Simulation summary

Calculations on Al on Zr's site next to interstitial F in monoclinic ZrO2 (P21/c) (charge -1, spin 1/2, about C1 symmetry, nucleus: F with 3 Zr at 2.15 to 2.64 Å and 3 O at 2.40 to 2.44 Å, part of the defect, 2.4 Å from the atom with the most spin) with hybrid DFT (HSE06) (remark: this charge is never the stable one; in a test radical the isotropic part was over 25% off the all-electron value) yield a principal value of A(¹⁹F) with the smallest magnitude of -1.14 MHz, a ¹⁹F principal hyperfine coupling constant (intermediate in magnitude) of -6.43 MHz, a largest-magnitude ¹⁹F HFC tensor principal component of -12.1 MHz and a core contribution to the ¹⁹F Fermi-contact hyperfine coupling of -0.93 MHz.
Calculations on the surface reaction AlH(CH3)2(a) → AlH(CH3)(a) + CH3(a) on Al-terminated Al3Ta(110) with I preadsorbed at 5.7 atoms nm⁻² (surface cell area 1.4 nm²) with harmonic transition-state theory on r2SCAN+rVV10//rev-vdW-DF2 (remark: the same calculation in rev-vdW-DF2 missed its lab check on clean surfaces' barriers; the layer rearranges into a higher form than its reference, and a lower one may exist; any barrier to entering the layer is left out; only an estimate, as no saddle converged; further bonds break past the saddle) yield a log₁₀ of the reaction probability per gas-surface collision at 300 °C, without blocking by the layer of 0.0.
With DFT (r2SCAN), we obtain for diffusion of the pair of substitutional Cl and a vacancy on Al sites along the Σ5 (310)[001] symmetric tilt grain boundary in CsCl-type RhAl (remark: not checked against measurements) an activation energy for migration along [001] of 1.74 eV, an activation energy for migration along [1-30] of 4.80 eV, a minimum migration barrier over directions, relative to the bulk value of -0.55 eV and a migration barrier in the easiest direction minus the bulk's, plus the segregation energy of -3.16 eV.
With RPBE on r2SCAN+rVV10 geometries, we obtain for one Ca atom on a free-standing octahedral (1T) TiS2 monolayer missing one S atom from the upper face and a nearest S atom from the lower face (remark: the same calculation in r2SCAN+rVV10 missed its lab check; includes a lasting relaxation of the sheet; the empty opening is metastable; the highest hop lies on one face, not in the crossing) a transition-state energy for penetration relative to the free atom of -2.40 eV and a transition-state energy for passing through the sheet, relative to an adatom on the pristine sheet of 1.73 eV.
Calculations on the etch step ClF3(g) → Cl (on 2 O) + 3 F (each on 1 Ti) (ClF3 breaking its Cl-F bond) on bare (001) face of tetragonal-phase SrTiO3, terminated by a TiO2 plane (1.21 nm² surface cell) with r2SCAN+rVV10 (remark: not checked against measurements; a lower path may exist) yield an activation energy from the adsorbed state of 0.12 eV, an energy of the transition state relative to the isolated reactants of -2.25 eV and an Ea,rev of 3.29 eV.
Calculations on the reaction MoH2(EtCp)2* → MoH2(cyclo[C(CH2CH2)CHCHCHCH])(EtCp)* + H* on Mo(110) precovered with 9.1 NH per nm² (1.75 nm² cell) with optB88-vdW//rev-vdW-DF2 (remark: the same calculation in rev-vdW-DF2 missed its lab check on clean surfaces' barriers; the layer rearranges into a higher form than its reference, and a lower one may exist; an adsorbate's ring lies on the surface, and has nearly left its metal; the layer has a lower arrangement that the search missed; the program warned about an electronic state) yield an activation energy from the adsorbed reactant of 1.28 eV.
Calculations on Pbcn-phase ZrO2 with Ba and Nb substituting 6.25% and 12.5% of the cations, respectively (fully relaxed, single Zr26Nb4Ba2O64 SQS) with DFT (PBEsol) (remark: not checked against measurements) yield an energy difference from the polar Pca2_1 phase, E − E(Pca2_1) of 19.3 meV per formula unit.
With LAK on r2SCAN geometries, we obtain for a Ga atom (neighbours O at 1.84, 1.85 and 1.89 Å; H at 1.57 Å; nearest metal Ga at 2.95 Å; 1.57 Å from the defect) at an O vacancy holding one H (charge -1; as H on metal; the missing O was bonded to 3 Ga; nearest metals Ga at 1.4 Å, Ga at 1.9 Å, Ga at 2.0 Å, Ga at 3.2 Å and Ga at 3.5 Å) in In-Ga-O in the amorphous phase (In:Ga at. ratio 1:5) (remark: such values missed their lab check; a learned potential made the glass; metals trap two of the electrons, and in HSE06 such forms are almost never as stable as charge +1) a ⁷¹Ga quadrupole coupling C_Q (eQV_zz/h) of -19.2 MHz and an electric-field-gradient (EFG) asymmetry η of 0.60.
Calculations on the band of the Hf-O stretch of OH bonded to Hf (mixed with the symmetric Al-O stretch of OH bonded to two Al and Hf; one mode per cell) at the reacting site after the step O-HfCl3* + H2O → O-HfCl2(OH)* + HCl (earlier: HfCl4 binds at O-H and loses Cl as HCl) on hydroxylated α-Al2O3(0001), with 15.3 bridging OH per nm² (1.4 nm² cell) with DFT (PBEsol) (remark: not checked against measurements; the product may have lower forms; less sure, as it couples to atoms that were held; rough, from few k-points) yield an absolute IR intensity A per cell (E ∥ surface, both directions summed) of 2.0 km/mol.
Calculations on V_O defect in the interface region of SiO2 on Si(001) (5.9 Å into the amorphous SiO2 from interface 1, total charge 0, reaction: Si-Si + a free H atom → Si• + H-Si, or a bridge of H) with r2SCAN+rVV10 (remark: one path at one site in one model; more than one step, with one saddle converged; not checked against measurements) yield an activation energy of the reverse reaction of 1.01 eV.
With rev-vdW-DF2, we obtain for the reaction Ir(C2H4)2(acac)* → Ir(C2H4)2* + acac* on Ir(111) precovered with 5.6 CO per nm² (1.61 nm² cell, acac: acetylacetonate) (remark: this method missed its lab check on clean surfaces' barriers; DFT didn't follow the whole path) an activation energy from the adsorbed reactant of 0.68 eV and a saddle-point energy with respect to the gaseous reactant of -0.93 eV.
With binary-encounter-Bethe (BEB) theory on G0W0 levels//ωB97X-D3(BJ), we obtain for gaseous TiCl4(py) (name: tetrachloro(pyridine)titanium) (remark: not checked against measurements) an electron-impact total ionization cross section (TICS) at 100 eV of 29.4 Å², an electron-impact total ionization cross section (TICS) at 200 eV of 23.1 Å², an electron-impact total ionization cross section (TICS) at 500 eV of 13.4 Å² and an electron-impact total ionization cross section (TICS) at 1000 eV of 8.11 Å².
With r2SCAN on HSE06 geometries, we obtain for Ag(i) in β-Si3N4 (P63/m, #176) (charge 0, spin 1/2, about C3h symmetry, nucleus: Si with 4 N at 1.73 to 1.74 Å, 6.05 Å from the atom with the most spin, mean of 6 alike) (remark: the isotropic part lacks core polarization) a ²⁹Si Fermi contact term of -2.70 MHz and an anisotropic part b of the silicon-29 hyperfine interaction (where A∥ = a + 2b) of -0.04 MHz.
Calculations on a Zn atom (neighbours O at 1.87, 1.94, 1.99 and 2.23 Å; nearest metal Zn at 2.62 Å) in amorphous oxide with a metal composition of In:Ga:Zn = 2:1:2 (defect-free quenched configuration #5) with DFT (r2SCAN) (remark: not checked against measurements; a learned potential made the glass) yield an initial-state ΔBE(Zn 1s) vs. the Zn mean in the defect-free film of 0.32 eV.
With r2SCAN+rVV10, we obtain for the band of the symmetric Ru-O stretch of O bonded to three Ru and Ti (the lower in wavenumber of 2 such; one mode per cell) at the reacting site after the step TiCl4 → TiCl3* + Cl* on O/Ru(0001) at θ = 1/4 ML, hcp hollow sites, (2×2) (cell area 1.0 nm²) (remark: the product may have lower forms) a mean bond distance of the stretching bonds of 2.184 Å and a Cartesian interatomic force constant along the bond of 1.8 eV/Å².
With DFT (PBEsol), we obtain for the band of the bend of OH bonded to two Hf (the 3rd highest in wavenumber of 4 such; 2 modes per cell) at the reacting site before the step O-H* + (O)2HfCl2* → (O)3HfCl* + HCl (earlier: HfCl4 binds at O-H and loses Cl as HCl, then the grafted group loses Cl as HCl to another O-H; one surface proton had also moved) on hydroxylated m-HfO2(001) with 7.6 bridging OH/nm² (cell area 1.1 nm²) (remark: not checked against measurements) an infrared intensity per cell for polarization perpendicular to the surface of 22 km/mol.
Calculations on hydrogen interstitial (H_i) in a-In-Ga-Zn-O with In:Ga:Zn = 1:2:1 (model 1 (171 atoms/cell)) with HISS + transition-state theory with r2SCAN prefactors (remark: a learned potential made the glass; the activation energy is too high, to judge by measurements) yield an Arrhenius pre-exponential of the diffusivity as log10(D0 in cm²/s), q = +1, T = 100–400 °C of -1.6.
Calculations on individual Zr atom on a free-standing 1H-MoSe2 monolayer in which O occupies one Se site of the upper Se plane with r2SCAN+rVV10 (remark: this method missed its lab check; a lower state that displaces an atom of the sheet isn't counted) yield an adsorption energy at the most stable site, relative to the isolated atom (positive = bound) of 4.18 eV, a relative energy of the deepest site (zero: Zr atom in its bulk) of 1.78 eV and an energy at the most stable site relative to an adatom on the pristine sheet of -1.80 eV.
With r2SCAN+rVV10, we obtain for a surface Al atom (bonded to 3 N, and to N of the adsorbate; 1.6 Å below the adsorbate-free surface's top heavy atom) beside intact adsorbed SiMe3(NMe2) on AlN(0001), with three F for every four top Al atoms (coverage 1.00 per nm²) (remark: the slab has an unscreened polarization field; a bond of the surface opens) a smallest bond length d(Al–N) of 1.90 Å, a longest Al-N bond distance of 1.92 Å and an Al–N bond length to the adsorbate of 2.08 Å.
Calculations on the gas-phase abstraction Si(CH3)3(N(CH3)2) + Br → Si(CH3)3(N(CH2)(CH3)) + HBr with collision-limit rate theory on r2SCAN-D4//ωB97X-D3(BJ) (remark: no saddle was found, and the real rate may be far lower) yield an upper limit to log₁₀ k at 100 °C (high-pressure limit, k in cm³ molecule⁻¹ s⁻¹) of -9.5, an upper limit to log₁₀ k at 200 °C (high-pressure limit, k in cm³ molecule⁻¹ s⁻¹) of -9.4, an upper limit to log₁₀ k at 300 °C (high-pressure limit, k in cm³ molecule⁻¹ s⁻¹) of -9.4 and an upper limit to log₁₀ k at 400 °C (high-pressure limit, k in cm³ molecule⁻¹ s⁻¹) of -9.4.
With hybrid DFT (HSE06), we obtain for Sn on In's site next to a vacancy of In in zinc-blende InP (F-43m) (in its lowest form at each charge) an Ω_rel for q = -1 with EF at the valence-band maximum of -15.6 Å3, an Ω_rel for q = -1 with EF at the conduction-band minimum of -29.8 Å3, a minimum dE_f/dε over defect orientations for biaxial tensile strain in the (001) plane, q = -1, EF at the VBM of 45 meV/%, a largest (most positive) strain derivative of the formation energy among defect orientations, (001) biaxial tension, charge state -1, Fermi level at the valence band maximum of 71 meV/%, a rate of change of the formation energy with uniaxial-stress tensile strain along [110], q = -1, Fermi energy at the valence band edge, lowest value over orientations of 19 meV/% and a max ∂E_form/∂ε for [110] uniaxial stress, tension positive, maximum taken over orientations, charge state q = -1, εF = VBM of 48 meV/%.
Calculations on the etch step CH3F(g) → CH3 (on 1 Ge) + F (on 1 Si) (CH3F breaking its C-F bond) on bare Si0.5Ge0.5(100) surface, buckled-dimer p(2×2) phase (1.22 nm² surface cell) with RPBE//r2SCAN+rVV10 (remark: not checked against measurements; one random arrangement of the alloy) yield an energy change on adsorption of the intact reactant (negative if bound) of 0.17 eV and a reaction energy ΔEr (product relative to isolated reactants) of -2.40 eV.
With DFT (r2SCAN), we obtain for an O atom (bonded to 2 Ga and 1 Zn; to 3 Ga and 1 Zn without the defect; 2.04 Å from the defect) at an O vacancy (charge +2; the missing O was bonded to 2 Ga and 1 Zn; nearest metals Zn at 1.7 Å, Ga at 2.2 Å, Ga at 2.6 Å, Ga at 3.1 Å and Zn at 3.1 Å) in Ga-Zn-O in the amorphous phase (Ga:Zn at. ratio 2:1) (remark: not checked against measurements; a learned potential made the glass; includes a lasting rearrangement of the glass; without the cell's charged background, about 0.2 eV higher per unit of positive charge; with the core hole its sign may differ) an initial-state ΔBE(O 1s) vs. the O mean in the defect-free film of 0.30 eV and an initial-state oxygen 1s core-electron binding energy minus that of the same atom without the defect of 0.38 eV.
With r2SCAN+rVV10 with HSE06 band edges, we obtain for P(i) in Al4Sb3As (P-43m, #215) (atomically ordered alloy) (remark: a lower state may be missing; a further charge may be stable) a lowest stable net charge of -1 e.
Calculations on Ga-site-doped GaAs (F-43m) with 6.9×10²⁰ Sc atoms per cm³ (3.12% of that sublattice) (periodic dopants in the neutral charge state, lattice vectors of the r2SCAN-relaxed undoped host) with DFT (r2SCAN) (remark: not checked against measurements) yield a computed shift in band-gap energy when only the dopants' lattice strain is included of -0.068 eV.
With r2SCAN molecular dynamics, we obtain for one impact of a neutral 35 eV Ar atom on Br-terminated Si(100)-(2×1) (one Br per dimer atom) (θ = 0°, impact point 0.1 Å from the topmost atom, Br, trajectory 0.10 Å from Br sitting 2.1 Å above the top and 0.70 Å from top-level Si, T = 0 K, depth measured downward from the host's top atom, negative above it) (remark: one trajectory, not a mean) a PE gain (t = 1 fs) of -0.01 eV, a PE gain (t = 6 fs) of 0.03 eV, a PE gain (t = 11 fs) of 0.69 eV, a PE gain (t = 16.2 fs) of 5.55 eV, a PE gain (t = 23.7 fs) of 24.53 eV and a PE gain (t = 26.3 fs) of 17.21 eV.
With HSE06-D3(BJ)//r2SCAN+rVV10 with a CCSD(T) cluster correction, we obtain for the reaction O-GaMe2* + AcOH → O-GaMe(OAc)* + CH4 (co-reactant's ligand exchange; following O-H* + GaMe3 → O-GaMe2* + CH4; the grafted Ga is bonded to one O and one OH of the surface) on α-cristobalite SiO2(101) at a hydroxyl coverage of 4.9 nm⁻² (one OH per silanol Si) (1.63 nm² supercell) (remark: not checked against measurements) a reaction energy after byproduct desorption, relative to the separated reactants of -1.36 eV and an E(adsorbed products before desorption) − E(separated reactants) of -1.18 eV.
Calculations on the 1st TS of Ga-N scission in GaN wet etching (etchant H3PO4, water solvent, cluster model Ga(NH2)2(NH3)-NHGa(NH2)2(NH3)) (3 further explicit waters, etchant at 1 mol/L, a path on which the metal first binds the new group; at this point: Ga-O forms) with ωB97M-V/SMD//B3LYP-D4 yield a Wiberg bond order (WBO) of the gallium–nitrogen bond to the leaving group of 0.56, an intrinsic atomic orbital (IAO) charge on the Ga center of 1.24 e, an IAO charge on the leaving N of -0.92 e and a forming-bond Ga–O Wiberg index of 0.11.
With hybrid DFT (HSE06), we obtain for the Sc(Si)–O(C) pair in 4H-SiC (4H polytype, charge 0, spin 1/2, on the hexagonal site of C and the quasi-cubic site of Si, about C1 symmetry, nucleus: Si with 4 C at 1.87 to 1.89 Å, 2.92 Å from the atom with the most spin) (remark: the isotropic part lacks core polarization) a ²⁹Si Fermi contact term of -48.6 MHz and an anisotropic part b of the silicon-29 hyperfine interaction (where A∥ = a + 2b) of -3.32 MHz.
Calculations on the aqueous conversion of [Sb(H2PO4)2(OH)(H2O)] (seesaw, singlet, ligand bound by 2 phosphoryl O, protonated at phosphoryl O ×4) to [Sb(H2PO4)2(OH)(H2O)2] (square pyramidal, singlet, ligand bound by 2 phosphoryl O, protonated at phosphoryl O ×4) (balanced by liquid water; ligand, in any protonation state: phosphate) with ωB97M-V/SMD//B3LYP-D4 with 12 explicit outer waters and a learned potential's vibrations (remark: not checked against measurements; unsure by about 10 kJ/mol) yield a standard Gibbs free energy change at 25 °C of 3.0 kJ mol⁻¹.
With HSE06-D3(BJ)//r2SCAN+rVV10 with a CCSD(T) cluster correction, we obtain for the etch step (*Ge)2(*GeH)GeH + Br(g) → (*Ge)2(*GeH)Ge• + HBr(g) (Br• taking H) on H-terminated Ge(100)-(2×1) (one H per dimer atom) (1.28 nm² surface cell) (remark: not checked against measurements; the path is probably at a poor site) an E_des of the gaseous product of 0.22 eV.
Calculations on C migration by the interstitial mechanism in TiB2 (P6/mmm) (in the fastest direction, within the (001) plane, under 1 bar each of CH4 and H2, as if the solution stayed dilute and no compound formed) with RPBE + harmonic transition-state theory on rescaled r2SCAN geometries and vibrations (remark: not checked against measurements; one hop wasn't confirmed by a DFT saddle, so a barrier may be higher; reaching this path from the most stable site may cost more) yield a log₁₀[Φ/(atoms m⁻¹ s⁻¹)] at 100 °C of -68.6, a log₁₀[Φ/(atoms m⁻¹ s⁻¹)] at 400 °C of -26.0 and a log₁₀[Φ/(atoms m⁻¹ s⁻¹)] at 800 °C of -6.0.